Calculated properties

At the MACE-MPA-0 (machine-learned potential) level, HfMoC [P3m1] shows a lowest optical-branch frequency at the BZ center (negative for an imaginary mode) of 112.5 1/cm.

According to GGA-PBE, As substituting for O (site 3 of 8) in SiO2 [P1] (1 in 16) has a M_tot per cell of 1 μB and a largest local magnetic moment (spin contribution) of 0.316 μB.

At the r2SCAN+D3(BJ) level, IrBr3 [C2/m, monoclinic] shows a calculated direct gap E_g,dir of 1.866 eV.

At the r²SCAN level, Hf_Ba in ZnCuBaAs2 [I-4m2, tetragonal] (1 of 5 replaced) (remark: doubtful: it includes the strain energy of another functional's geometry) shows a substitution energy of 1.6 eV.

According to MS2, the face-centered cubic Zr (001) surface (8.9 Å thick layer) has an average DOS within approximately ±0.2 eV of the Fermi level of 1.946 states/eV per atom.

At the rigid-ion Morse (force field) level, the CaMgO2 (10-10) surface [R-3m, rhombohedral] (3.7 Å thick layer) shows a surface energy per unit area of 1.5 J m⁻².

According to rev-vdW-DF2, a sheet of WO2Cl2 [Pmc21] (1 layer) has an energy of cleavage of 0.1 J m⁻².

At the GGA-PBEsol level, GeSiCSn [Pmn21] shows an a of 3.731 angstrom, a lattice constant b of 7.408 angstrom and a c-axis lattice parameter of 5.275 angstrom.

At the GGA-PBEsol level, Sn substituting for Si (site 5 of 5) in Co4NiSi10 [R-3m] (3.33% Sn) shows an average DOS within approximately ±0.4 eV of the Fermi level of 0.269 states/eV per atom.

According to MACE-MPA-0 (machine-learned potential), GaIn4As2Sb3 [R3m, rhombohedral] has a Voigt–Reuss–Hill shear modulus of 19.45 GPa, an E_Hill of 51.07 GPa, an elastic tensor component C11 of 77.41 GPa, an elastic tensor component C12 of 32.14 GPa, an elastic tensor component C13 of 26.60 GPa and an elastic tensor component C33 of 83.82 GPa.

According to PBE+D3(BJ), a freestanding sheet of Bi2Te2Se [R-3m, rhombohedral] (3L) has a calculated band gap of 0.4 eV. In experiments on bulk Bi2Te2Se (R-3m), the band gap is 0.29 eV (maximum of Bi2Te3-Bi2Se3 solid solutions, near this composition).

According to GGA-PBEsol, a (0001) film of La (about 12 Å thick) has an a of 3.666 angstrom, a nearest-neighbor distance averaged over all atoms of 3.527 angstrom and a z_max − z_min of the atomic positions of 8.785 angstrom.

At the GGA-PBE level, NiMoP [P-62m, hexagonal] shows an average DOS within approximately ±0.4 eV of the Fermi level of 0.653 states/eV per atom.

At the r2SCAN+rVV10 level, a neutral Co-on-Fe antisite (next to 3 Co, 6 Fe, 3 Ni and 2 Pt) in Fe3CoPtNi [P3m1] (36-atom cell, from the pure elements) (remark: doubtful: it includes the strain energy of another functional's geometry) shows a ΔE_f of -0.2 eV.

According to PBE0@PBE, the rock-salt RbBr (110) surface (9.9 Å thick layer) has a calculated direct gap E_g,dir of 5.624 eV. Measurements on bulk RbBr (rocksalt, Fm-3m) find a band gap of 7.4 eV.

At the DFT-LDA level, the (11-20) surface of HfTiN2 [P-6m2] (6.0 Å film) shows an average DOS within approximately ±0.2 eV of the Fermi level of 0.656 states/eV per atom.

At the PET-OMAD-S+D3(BJ) (machine-learned potential) level, Sn4S3Se5 [Pm] shows a cell volume per atom of 23 Å^3/atom.

According to r²SCAN, a (100)-oriented film of Co3PtPd2O6 (roughly 13 angstroms thick, using the ordered phase's crystallographic axes) has an E_vac − E_F of 5.6 eV.

According to r²SCAN, the HgPt3 (111) surface [Pm-3m, cubic] (4.6 Å thick layer) has an average DOS within approximately ±0.2 eV of the Fermi level of 1.243 states/eV per atom.

At the r2SCAN+rVV10 level, MoW3Se4Te2S2 [Pm, monoclinic] (remark: doubtful: it includes the strain energy of another functional's geometry) shows an energy relative to the composition-weighted average of W3MoSe4Te4 and W3MoSe4S4 in their Pm forms of 15.84 meV per atom.

At the DFT-LDA level, neutral Vac_Ti in SnTiSe4 [P-3m1, trigonal] (periodic cell with 24 atoms) shows an average DOS within approximately ±0.4 eV of the Fermi level of 0.310 states/eV per atom.

At the optB88-vdW level, Ge_Si (site 2 of 2) in Ti2TaNbSi4 [Pmmm, orthorhombic] (1 of 16 replaced) shows an average DOS within approximately ±0.4 eV of the Fermi level of 0.508 states/eV per atom.

At the r²SCAN level, Al3Nb3N8 [Pm] shows a calculated band gap of 2.0 eV.

According to HSE06@PBE, SrBaF2I2 [P21/m, monoclinic] has a calculated band gap of 5.1 eV.